First-principles data

According to HSE06, SrAlBO4 (I-4) has a calculated least direct gap of 6.39 eV.